Computed values

- polar orthorhombic (Pca21) ZrO2 with Y on 6.25% of the cation sites, compensating vacancies on 1.56% of the O sites and uncompensated vacancies on 1.56% of the O sites, stress-free, one quasi-random Zr30Y2O62 cell, uniform polarization reversal with oxygen crossing the cation planes, through Pbcm: r2SCAN+rVV10 V‡ per cation site 33.22 Å3, calculated bandgap energy (at the transition state) 1.1 eV
- the reaction AlI3* → AlI2* + I* on Al/Rh-terminated RhAl(110): harmonic transition-state theory on RPBE//rev-vdW-DF2 (remark: it probably has a faster way to split; no saddle, as the path falls straight to the products) log10(k<sub>1</sub>/s⁻¹), forward step, T = 200 °C 13.0, log10(k<sub>1</sub>/s⁻¹), forward step, T = 300 °C 13.1, log10(k<sub>1</sub>/s⁻¹), forward step, T = 400 °C 13.1, log10 of the reaction probability per incident gas molecule at 300 °C 0.0